Computed values

Sr2HgCd (P4/mmm) by DFT (r2SCAN) => average volume per atom 32.1 Å3/atom